Calculated properties

At the r2SCAN+rVV10 level, AuY₆Te₃Se₂ (space group No. 12) shows a free-carrier plasma frequency of 2.36 eV, a r.m.s. Fermi speed of 4.40 ×10⁵ m/s, a resistivity–mean free path product (ρλ) of 39.7 ×10⁻¹⁶ Ω m², a min. plasma freq. of 2.29 eV, a largest intraband plasma frequency of 2.43 eV and a product of bulk resistivity and mean free path (ρ_0λ) along the optimal axis of 37.2 ×10⁻¹⁶ Ω m².

According to DFT (r2SCAN), Cr2FeIr9 (space group P4/mmm) has a free-carrier plasma frequency of 5.20 eV, a r.m.s. Fermi speed of 4.27 ×10⁵ m/s, a resistivity–mean free path product (ρλ) of 9.12 ×10⁻¹⁶ Ω m², a min. plasma freq. of 4.38 eV, a largest intraband plasma frequency of 5.56 eV and a product of bulk resistivity and mean free path (ρ_0λ) along the optimal axis of 7.96 ×10⁻¹⁶ Ω m².

At the DFT (r2SCAN) level, MgPtAl4 (space group Cmcm) shows a free-carrier plasma frequency of 5.87 eV, a r.m.s. Fermi speed of 8.97 ×10⁵ m/s, a resistivity–mean free path product (ρλ) of 13.5 ×10⁻¹⁶ Ω m², a min. plasma freq. of 4.37 eV, a largest intraband plasma frequency of 6.80 eV and a product of bulk resistivity and mean free path (ρ_0λ) along the optimal axis of 10.4 ×10⁻¹⁶ Ω m².

According to DFT (r2SCAN), GaZnZr (space group No. 62) has a free-carrier plasma frequency of 3.49 eV, a r.m.s. Fermi speed of 5.02 ×10⁵ m/s, a resistivity–mean free path product (ρλ) of 21.1 ×10⁻¹⁶ Ω m², a min. plasma freq. of 2.60 eV, a largest intraband plasma frequency of 4.59 eV and a product of bulk resistivity and mean free path (ρ_0λ) along the optimal axis of 13.2 ×10⁻¹⁶ Ω m².

At the DFT (r2SCAN) level, ZrMn3Ni12 (space group P4/mmm) shows a free-carrier plasma frequency of 3.39 eV, a r.m.s. Fermi speed of 3.50 ×10⁵ m/s, a resistivity–mean free path product (ρλ) of 18.2 ×10⁻¹⁶ Ω m², a min. plasma freq. of 2.55 eV, a largest intraband plasma frequency of 3.74 eV and a product of bulk resistivity and mean free path (ρ_0λ) along the optimal axis of 14.9 ×10⁻¹⁶ Ω m².

According to DFT (r2SCAN), Cu3Zn3Ga (space group Cmmm) has a free-carrier plasma frequency of 7.61 eV, a r.m.s. Fermi speed of 10.8 ×10⁵ m/s, a resistivity–mean free path product (ρλ) of 9.60 ×10⁻¹⁶ Ω m², a min. plasma freq. of 7.45 eV, a largest intraband plasma frequency of 7.85 eV and a product of bulk resistivity and mean free path (ρ_0λ) along the optimal axis of 9.10 ×10⁻¹⁶ Ω m².

At the DFT (r2SCAN) level, Pt₆NiFe₅ (space group No. 65) shows a free-carrier plasma frequency of 5.49 eV, a r.m.s. Fermi speed of 5.87 ×10⁵ m/s, a resistivity–mean free path product (ρλ) of 13.2 ×10⁻¹⁶ Ω m², a min. plasma freq. of 5.35 eV, a largest intraband plasma frequency of 5.62 eV and a product of bulk resistivity and mean free path (ρ_0λ) along the optimal axis of 11.7 ×10⁻¹⁶ Ω m².

According to DFT (r2SCAN), Al₃FeNb₂ (space group No. 194) has a free-carrier plasma frequency of 2.38 eV, a r.m.s. Fermi speed of 3.09 ×10⁵ m/s, a resistivity–mean free path product (ρλ) of 28.7 ×10⁻¹⁶ Ω m², a min. plasma freq. of 2.36 eV, a largest intraband plasma frequency of 2.39 eV and a product of bulk resistivity and mean free path (ρ_0λ) along the optimal axis of 28.2 ×10⁻¹⁶ Ω m².

At the DFT (r2SCAN) level, La₃Sr (space group No. 123) shows a free-carrier plasma frequency of 2.95 eV, a r.m.s. Fermi speed of 3.13 ×10⁵ m/s, a resistivity–mean free path product (ρλ) of 18.9 ×10⁻¹⁶ Ω m², a min. plasma freq. of 1.82 eV, a largest intraband plasma frequency of 3.38 eV and a product of bulk resistivity and mean free path (ρ_0λ) along the optimal axis of 14.7 ×10⁻¹⁶ Ω m².

At the DFT (r2SCAN) level, TiCu3Zn4 (space group P4/mmm) shows a free-carrier plasma frequency of 4.27 eV, a r.m.s. Fermi speed of 5.13 ×10⁵ m/s, a resistivity–mean free path product (ρλ) of 15.7 ×10⁻¹⁶ Ω m², a min. plasma freq. of 2.63 eV, a largest intraband plasma frequency of 4.89 eV and a product of bulk resistivity and mean free path (ρ_0λ) along the optimal axis of 12.4 ×10⁻¹⁶ Ω m².

According to DFT (r2SCAN), Fe3Rh2Pd (space group P4/mmm) has a free-carrier plasma frequency of 5.64 eV, a r.m.s. Fermi speed of 5.10 ×10⁵ m/s, a resistivity–mean free path product (ρλ) of 10.9 ×10⁻¹⁶ Ω m², a min. plasma freq. of 5.62 eV, a largest intraband plasma frequency of 5.65 eV and a product of bulk resistivity and mean free path (ρ_0λ) along the optimal axis of 9.83 ×10⁻¹⁶ Ω m².

According to DFT (r2SCAN), AuPt₂Ir (space group No. 166) has a free-carrier plasma frequency of 5.99 eV, a r.m.s. Fermi speed of 4.69 ×10⁵ m/s, a resistivity–mean free path product (ρλ) of 7.44 ×10⁻¹⁶ Ω m², a min. plasma freq. of 4.78 eV, a largest intraband plasma frequency of 6.51 eV and a product of bulk resistivity and mean free path (ρ_0λ) along the optimal axis of 6.23 ×10⁻¹⁶ Ω m².

According to DFT (r2SCAN), Hf3Co8Zn (space group R3m) has a free-carrier plasma frequency of 2.84 eV, a r.m.s. Fermi speed of 2.02 ×10⁵ m/s, a resistivity–mean free path product (ρλ) of 16.2 ×10⁻¹⁶ Ω m², a min. plasma freq. of 2.79 eV, a largest intraband plasma frequency of 2.86 eV and a product of bulk resistivity and mean free path (ρ_0λ) along the optimal axis of 15.5 ×10⁻¹⁶ Ω m².

According to DFT (r2SCAN), AuPt₂Ca₂ (space group No. 15) has a free-carrier plasma frequency of 3.40 eV, a r.m.s. Fermi speed of 6.03 ×10⁵ m/s, a resistivity–mean free path product (ρλ) of 26.9 ×10⁻¹⁶ Ω m², a min. plasma freq. of 2.94 eV, a largest intraband plasma frequency of 3.83 eV and a product of bulk resistivity and mean free path (ρ_0λ) along the optimal axis of 22.0 ×10⁻¹⁶ Ω m².

According to DFT (r2SCAN), Hf₂InBa₃O₉ (space group No. 164) has a free-carrier plasma frequency of 1.45 eV, a r.m.s. Fermi speed of 1.54 ×10⁵ m/s, a resistivity–mean free path product (ρλ) of 38.4 ×10⁻¹⁶ Ω m², a min. plasma freq. of 1.33 eV, a largest intraband plasma frequency of 1.50 eV and a product of bulk resistivity and mean free path (ρ_0λ) along the optimal axis of 36.3 ×10⁻¹⁶ Ω m².

At the DFT (r2SCAN) level, AlAg₃Ca₃ (space group No. 12) shows a free-carrier plasma frequency of 3.30 eV, a r.m.s. Fermi speed of 4.13 ×10⁵ m/s, a resistivity–mean free path product (ρλ) of 20.6 ×10⁻¹⁶ Ω m², a min. plasma freq. of 2.34 eV, a largest intraband plasma frequency of 3.87 eV and a product of bulk resistivity and mean free path (ρ_0λ) along the optimal axis of 15.4 ×10⁻¹⁶ Ω m².